| Formula | System | Functional | Remark | Relative Gibbs energy of the pre-reactive complex (25 °C, separated reactants as zero) [kJ/mol] | G_rel of the Si–O bond-forming, H-transfer transition state TS1 (25 °C, zero at separated reactants) [kJ/mol] | G_rel of the intermediate (adduct, 25 °C, separated reactants as reference) [kJ/mol] | Gibbs free energy of TS2 (Ge–O bond formation, Si–Ge and O–O bond cleavage, H transfer) relative to the separated reactants at 25 °C [kJ/mol] | Product-complex free energy at 25 °C, referenced to the free reactants [kJ/mol] |
|---|---|---|---|---|---|---|---|---|
| oxidation of the Si–Ge bond in SiH₂(OH)-GeH₃ (a cluster model of SiGe) by aqueous H₂O₂ in the presence of NH₃ | +3 explicit H2O, [preassociated etchant] = 1 M, stepwise oxidation | ωB97M-V/C-PCM//B3LYP-D4 | this method missed its lab check | 22.7 | 41.4 | 27.0 | 45.0 | -430.5 |